First-principles data

At the PBEsol level, rhenium diffusion along the (11-21)[1-100] symmetric tilt grain boundary in hexagonal close-packed ruthenium (remark: the same calculation in r2SCAN missed its lab check) shows a segregation energy referenced to the solute's lowest-energy site in bulk Ru (negative values favor segregation) of -0.05 eV.
At the RPBE level, Co diffusion along the coincident-site Ru(0001)/TiN(111) heterointerface (N-terminated TiN) (16:13 supercell match, relative rotation 13.9°, with the strain (0.3% and 0.3%) applied to TiN) (remark: the same calculation in r2SCAN missed its lab check; an idealized interface) shows a segregation energy referenced to the solute's lowest-energy site in bulk Ru (negative values favor segregation) of -0.32 eV.
According to PBEsol, N diffusion along the coincidence interface of Ru(0001) with Si-terminated 3C-SiC(111) (matched at 4:3 surface cells, rotated by 30°, SiC strained by 1.4% and 1.4%) (remark: the same calculation in r2SCAN missed its lab check; an idealized interface) has a segregation energy referenced to the solute's lowest-energy site in bulk Ru (negative values favor segregation) of -1.65 eV.
According to r²SCAN, Mn diffusion along the coincidence interface of Ru(0001) with β-Si3N4(0001) (25:3 supercell match, relative rotation 30°, with the strain (2.6% and 2.6%) applied to Si3N4) (remark: this method missed its lab check; an idealized interface) has a segregation energy referenced to the solute's lowest-energy site in bulk Ru (negative values favor segregation) of -0.79 eV.